{"compound": "beta-Mn3Al9Si", "system": "magnesium replacing manganese (MgMn), site fraction 1/6", "method": "HSE06", "remark": "doubtful: the moment doesn't fit the electron count, so bands are partly filled on this k-mesh", "calculated highest occupied to lowest unoccupied eigenvalue gap [eV]": 0.000, "net magnetic moment of the simulation cell (spin only) [μB]": 9.5, "maximum atom-resolved spin moment [μB]": 2.900}
{"compound": "Co2Ge3O8", "space_group": "C2/m", "system": "Sn substituting for Ge (site 2 of 2), 1 in 6", "method": "PBEsol", "calculated highest occupied to lowest unoccupied eigenvalue gap [eV]": 0.162}
{"compound": "pyrite-type PdN2", "system": "titanium replacing palladium (TiPd), site fraction 1/16", "method": "MS0", "calculated highest occupied to lowest unoccupied eigenvalue gap [eV]": 0.000}
{"compound": "Sn2Se3Te", "space_group": "Pm", "system": "neutral Se-on-Te antisite, 24-atom cell", "method": "optB88-vdW", "calculated highest occupied to lowest unoccupied eigenvalue gap [eV]": 0.198}
{"compound": "3C-SiC", "system": "bromine replacing carbon (BrC), doped with 6.25% bromine", "method": "HSE06", "remark": "doubtful: the moment doesn't fit the electron count, so bands are partly filled on this k-mesh", "calculated highest occupied to lowest unoccupied eigenvalue gap [eV]": 0.000, "net magnetic moment of the simulation cell (spin only) [μB]": 0.750, "maximum atom-resolved spin moment [μB]": 0.018}
{"compound": "Ag2HfCl6", "system": "lead replacing silver (PbAg) in a sheet, site fraction 1/8", "method": "r2SCAN+rVV10", "calculated highest occupied to lowest unoccupied eigenvalue gap [eV]": 0.000}
{"compound": "Mg3Nb6O11", "space_group": "P-3m1", "method": "vdW-DF-cx", "calculated highest occupied to lowest unoccupied eigenvalue gap [eV]": 0.193}
{"compound": "Ba2CuBiO6", "space_group": "I4/mmm", "system": "cadmium replacing copper (CdCu), site fraction 1/4", "method": "HSE06", "remark": "doubtful: the moment doesn't fit the electron count, so bands are partly filled on this k-mesh", "calculated highest occupied to lowest unoccupied eigenvalue gap [eV]": 0.000, "net magnetic moment of the simulation cell (spin only) [μB]": 1.5, "maximum atom-resolved spin moment [μB]": 0.905}
{"compound": "ZnAl2O4 spinel", "system": "platinum replacing aluminum (PtAl), site fraction 1/8", "method": "r2SCAN+rVV10", "calculated highest occupied to lowest unoccupied eigenvalue gap [eV]": 0.981}
{"compound": "Cu2ZnGeTe4", "space_group": "I-42m", "system": "cobalt replacing germanium (CoGe), site fraction 1/4", "method": "HSE06", "remark": "doubtful: the moment doesn't fit the electron count, so bands are partly filled on this k-mesh", "calculated highest occupied to lowest unoccupied eigenvalue gap [eV]": 0.000, "net magnetic moment of the simulation cell (spin only) [μB]": 2.5, "maximum atom-resolved spin moment [μB]": 2.372}
{"compound": "Sc3ZnN", "space_group": "Imma", "method": "N12", "calculated highest occupied to lowest unoccupied eigenvalue gap [eV]": 0.000}
{"compound": "Cd4Zn2Se5Te", "space_group": "P3m1", "system": "Sb substituting for Se (site 2 of 5), 1 in 15", "method": "vdW-DF-C09", "calculated highest occupied to lowest unoccupied eigenvalue gap [eV]": 0.000}
{"compound": "BaTa2O6", "space_group": "C2/m", "system": "Mo substituting for Ta, 1 in 12", "method": "PBEsol", "calculated highest occupied to lowest unoccupied eigenvalue gap [eV]": 0.390}
{"compound": "Ga7NiSb8", "space_group": "Fmm2", "system": "closely spaced dopants", "method": "HSE06", "calculated highest occupied to lowest unoccupied eigenvalue gap [eV]": 0.000}
{"compound": "PbBrI", "space_group": "Pnma", "system": "antimony replacing lead (SbPb), site fraction 1/8", "method": "PBE0-1/3", "calculated highest occupied to lowest unoccupied eigenvalue gap [eV]": 2.795, "net magnetic moment of the simulation cell (spin only) [μB]": 1, "maximum atom-resolved spin moment [μB]": 0.476}
{"compound": "PtPdTe2Se2", "space_group": "Pc", "system": "neutral antisite palladium on the tellurium sublattice (PdTe) (next to 1 Pd, 2 Pt and 1 Se), 24-atom simulation cell", "method": "optPBE-vdW", "calculated highest occupied to lowest unoccupied eigenvalue gap [eV]": 0.000}
{"compound": "Ga5AlP4Sb2", "space_group": "Pmm2", "system": "neutral vacancy on the gallium sublattice (VGa) (site 2 of 3), 48-atom simulation cell", "method": "vdW-DF3-opt2", "calculated highest occupied to lowest unoccupied eigenvalue gap [eV]": 0.000}
{"compound": "LaPSe", "space_group": "Pnma", "system": "neutral vacancy on the phosphorus sublattice (VP), 24-atom simulation cell", "method": "r2SCAN+D3(BJ)", "calculated highest occupied to lowest unoccupied eigenvalue gap [eV]": 0.048}
{"compound": "CsMnBiCl6", "space_group": "P312", "system": "neutral Cl interstitial, 27-atom cell", "method": "DD-r2SCANH", "calculated highest occupied to lowest unoccupied eigenvalue gap [eV]": 3.224, "net magnetic moment of the simulation cell (spin only) [μB]": 14, "maximum atom-resolved spin moment [μB]": 4.660}
{"compound": "Ba5Bi3O", "space_group": "Fmmm", "system": "neutral vacancy on the bismuth sublattice (VBi) (site 3 of 3), 36-atom simulation cell", "method": "r2SCAN", "remark": "doubtful: a missing or small moment may come from starting with too little spin, or none", "calculated highest occupied to lowest unoccupied eigenvalue gap [eV]": 0.000}
{"compound": "Rb5SrK2Zn4Ge4", "space_group": "P1", "system": "pair in the middle configuration", "method": "HSE06", "calculated highest occupied to lowest unoccupied eigenvalue gap [eV]": 0.000}
{"compound": "Y3MnAlS7", "space_group": "P63", "system": "As substituting for S (site 3 of 3), 1 in 14", "method": "PBEsol", "remark": "not the ground state; doubtful: the moment doesn't fit the electron count, so bands are partly filled on this k-mesh", "calculated highest occupied to lowest unoccupied eigenvalue gap [eV]": 0.000}
{"compound": "HgZn3O4", "space_group": "Pmn21", "system": "F substituting for O (site 2 of 3), 1 in 16", "method": "HSE06", "calculated highest occupied to lowest unoccupied eigenvalue gap [eV]": 0.000}
{"compound": "inverse spinel NiFe2O4", "space_group": "Imma", "system": "neutral O vacancy (next to 2 Fe and 2 Ni), 28-atom cell", "method": "HSE12s", "calculated highest occupied to lowest unoccupied eigenvalue gap [eV]": 1.313, "net magnetic moment of the simulation cell (spin only) [μB]": 46, "maximum atom-resolved spin moment [μB]": 4.314}